| Compound | Case | Theory | Mean length of its Mo-Mo bonds to the surface before the kick [angstrom] | Interatomic distance in the Mo–S bond to the surface before momentum transfer [angstrom] | pre-recoil Bader charge Q_B of the Mo that receives the kick [e] | avg. Bader charge (bonded Mo neighbors, pre-kick) [e] | avg. Bader charge (bonded S neighbors, pre-kick) [e] |
|---|---|---|---|---|---|---|---|
| pristine Mo(100) after an uptake of 2.5 S atoms nm⁻² | recoil ejection of Mo from the surface, Mo launched straight out along the surface normal, 9×Mo-Mo + 1×Mo-S bonds, 0.98 Å under the highest atom, A = 0.79 nm², T = 0 K | DFT (r2SCAN) | 2.93 | 2.54 | 0.11 | 0.09 | -1.01 |